DFT results

Crystal & Space group & Theory & Remark & Result \\
\hline
CsZn2HP2O8 & Cmce, #64 & r²SCAN & - & C11 63.2 GPa; C12 33.0 GPa; C13 23.5 GPa; C22 90.3 GPa; C23 30.8 GPa; C33 65.9 GPa \\
LaAuGa3 & I4mm, #107 & r²SCAN & - & C11 131 GPa; C12 56.0 GPa; C13 74.3 GPa; C33 135 GPa; C44 48.6 GPa; C66 44.9 GPa \\
Sm3AuO6 & P-1, #2 & r²SCAN & - & C45 6.0 GPa; C46 -6.4 GPa; C56 -7.8 GPa \\
Y4RhAl3 & Pmm2, #25 & r²SCAN & - & C44 30.1 GPa; C55 24.7 GPa; C66 62.5 GPa \\
PdCu2Sn4 & R-3m, #166 & r²SCAN & - & C11 124 GPa; C12 77.1 GPa; C13 59.2 GPa; C33 141 GPa; C44 37.5 GPa; C14 -1.4 GPa \\
Sr2Mg3Pt2 & C2/m, #12 & r²SCAN & - & C44 34.4 GPa; C55 24.2 GPa; C66 29.7 GPa; C15 2.7 GPa; C25 1.2 GPa; C35 6.9 GPa \\
Y3CrAl3Sn2 & P-62m & r²SCAN & - & C11 132 GPa; C12 39.8 GPa; C13 47.8 GPa; C33 155 GPa; C44 69.1 GPa \\
AgV2O6 & C2/c, #15 & r²SCAN & elastically unstable & C46 4.4 GPa \\
Mn2Pd6Au & Fmmm & r²SCAN & - & C44 88.6 GPa; C55 68.7 GPa; C66 86.0 GPa \\
C26H46O4 & P-1, #2 & r²SCAN+rVV10 & - & C44 5.0 GPa; C55 22.6 GPa; C66 6.1 GPa; C14 -0.8 GPa; C15 18.3 GPa; C16 -2.2 GPa \\
Ta2V3B6 & Cmmm & r²SCAN & - & C44 233 GPa; C55 262 GPa; C66 225 GPa \\
titanium diphosphide & Pnma, #62 & r²SCAN & - & C44 62.5 GPa; C55 110 GPa; C66 107 GPa \\
orthorhombic potassium sulfocyanide & - & r²SCAN & - & C11 35.0 GPa; C12 20.6 GPa; C13 8.1 GPa; C22 39.3 GPa; C23 9.1 GPa; C33 26.3 GPa \\
Ti2Pd3Cu3 & R32, #155 & r²SCAN & - & C11 230 GPa; C12 122 GPa; C13 166 GPa; C33 188 GPa; C44 73.9 GPa; C14 38.6 GPa \\
SrPdAuSi2 & I-4m2, #119 & r²SCAN & - & C11 167 GPa; C12 53.4 GPa; C13 76.9 GPa; C33 167 GPa; C44 57.4 GPa; C66 32.2 GPa \\
ZrAuZn11 & C2/m, #12 & r²SCAN & - & C46 2.2 GPa \\
MgPt3(SO4)6 & R3, #146 & r²SCAN & - & C11 91.9 GPa; C12 30.0 GPa; C13 36.4 GPa; C33 70.6 GPa; C44 39.0 GPa; C14 -2.9 GPa \\
MgZn3S4 & P-43m & r²SCAN & - & C11 97.5 GPa; C12 60.9 GPa; C44 42.9 GPa \\
Sc3Pd2Au3 & P-62m, #189 & r²SCAN & - & C11 197 GPa; C12 114 GPa; C13 86.4 GPa; C33 138 GPa; C44 45.2 GPa \\
strontium magnesium diphosphate & P21/c, #14 & r²SCAN & - & C11 126 GPa; C12 45.1 GPa; C13 42.2 GPa; C22 148 GPa; C23 37.8 GPa; C33 102 GPa \\
α-argentic fluoride & - & r²SCAN & - & C44 10.5 GPa; C55 21.0 GPa; C66 48.9 GPa \\
CoAs2Te2O10 & P-1, #2 & r²SCAN+U & - & C24 -4.4 GPa; C25 8.9 GPa; C26 34.8 GPa; C34 -25.3 GPa; C35 -12.8 GPa; C36 -1.4 GPa \\
magnesium aluminium oxide & Imma, #74 & r²SCAN & - & C11 396 GPa; C12 75.7 GPa; C13 153 GPa; C22 409 GPa; C23 145 GPa; C33 346 GPa \\
Ba3As4 & Fdd2, #43 & r²SCAN+rVV10 & - & C44 19.4 GPa; C55 16.5 GPa; C66 24.5 GPa \\
CuFeV4O12 & C2 & r²SCAN+U & - & C11 117 GPa; C12 50.2 GPa; C13 51.0 GPa; C22 93.3 GPa; C23 47.2 GPa; C33 109 GPa \\
BiGeSbO6 & P-31c, #163 & r²SCAN & - & C11 308 GPa; C12 138 GPa; C13 101 GPa; C33 191 GPa; C44 77.4 GPa; C15 27.2 GPa \\
MgIn2IrO6 & R3, #146 & r²SCAN & - & C11 291 GPa; C12 147 GPa; C13 117 GPa; C33 197 GPa; C44 74.7 GPa; C14 5.0 GPa \\
InAl(BO3)2 & R-3, #148 & r²SCAN & - & C11 428 GPa; C12 145 GPa; C13 113 GPa; C33 257 GPa; C44 87.0 GPa; C14 22.4 GPa \\
Sr2PtTeO6 & C2/m, #12 & r²SCAN & - & C46 3.3 GPa \\
Sc2NbRu3 & Cmmm, #65 & r²SCAN & - & C44 77.2 GPa; C55 72.1 GPa; C66 119 GPa \\
Sr5Au2 & C2/c & r²SCAN & elastically unstable & C11 26.7 GPa; C12 12.8 GPa; C13 16.7 GPa; C22 37.9 GPa; C23 18.8 GPa; C33 41.7 GPa \\
ZrPN3 & C2/c & r²SCAN & - & C44 148 GPa; C55 97.1 GPa; C66 112 GPa; C15 29.6 GPa; C25 -10.3 GPa; C35 73.6 GPa \\